First-principles data

| Crystal | Symmetry | Case | Method | Remark | Result |
|---|---|---|---|---|---|
| clean (0001) surface of ruthenium | - | reaction Hf(OtBu)4 → Hf(OtBu)3* + OtBu* (Hf(OtBu)4 = tetrakis(tert-butoxo)hafnium) at a full inhibitor layer of trimethoxy(propyl)silane (bound by Si(nPr)(OMe)3 → SiC6H15O3* + ½ H2; 1.9 per nm²), lateral cell area 1.57 nm², under 10 Pa of gas | transition-state theory on rev-vdW-DF2//r2SCAN+rVV10 | not checked against measurements; from a constrained structure, not a true saddle; the inhibitors move aside, over an unknown barrier; with estimated vibrations | log10 of the first-order rate constant for reaction of the adsorbed species, in s⁻¹, at 250 °C -25.8 |
| W | Im-3m | (001)[100] shear loading, all other σ_ij = 0 | r2SCAN | - | deformation energy (1.4% strain in shear) 1.5 meV per atom; deformation energy (3.5% strain in shear) 9.4 meV per atom; deformation energy (7% strain in shear) 37.6 meV per atom; deformation energy (10.5% strain in shear) 84.8 meV per atom; deformation energy (14% strain in shear) 150.6 meV per atom; deformation energy (17.5% strain in shear) 233.7 meV per atom |